Simulation summary

Q: What does HSE06 give for Cs2SiSe4 [#12]?
A: The calculated lowest direct bandgap is 2.90 eV and the calculated energy gap including spin-orbit interaction is 2.86 eV.

Q: What does r2SCAN give for Nb5Co4P4 [#87]?
A: The D(EF) is 0.48 per eV per atom.

Task: estimate the r2SCAN result for TiNi4Ge [#12].
Answer: wavelength of the dip in reflectivity 580 nm and reflectivity at the bottom of the spectral dip 50 %

Q: What does r2SCAN+U+rVV10 give for FeNpBr6 [#162]?
A: The electric field gradient Vzz at Fe is -18.7 ×10²¹ V/m², the (Vxx − Vyy)/Vzz at the Fe site is 0.00, the electric field gradient Vzz at Br is -15.4 ×10²¹ V/m², the (Vxx − Vyy)/Vzz at the Br site is 0.61, the magnitude of CQ(Br) is 115 MHz and the highest zero-field quadrupole resonance frequency of the Br nuclei is 61.0 MHz.

Task: estimate the r2SCAN result for BiCd2O2(AsO4) [#36].
Answer: electric field gradient Vzz at As -1.60 ×10²¹ V/m², (Vxx − Vyy)/Vzz at the As site 0.96, magnitude of CQ(As) 12.0 MHz and highest zero-field quadrupole resonance frequency of the As nuclei 6.88 MHz

Task: estimate the r2SCAN+rVV10 result for Cs4PdP2Se8 [#14].
Answer: splitting of the top two valence bands 0.00 eV

Q: What does r2SCAN give for La2PdAuGe2 [#187]?
A: The width of the energy range where the principal components of Re ε differ in sign is 0.00 eV and the average interband contribution to Im(ε) in the 800–2500 nm range is 35.

Task: estimate the r2SCAN result for Ca2GeN2 [#64].
Answer: Ca 3d contribution to N(EF) in states per eV per Ca atom 0.016, Ge 4s contribution to N(EF) in states per eV per Ge atom 0.014, Ge 4p contribution to N(EF) in states per eV per Ge atom 0.054 and N 2p contribution to N(EF) in states per eV per N atom 0.039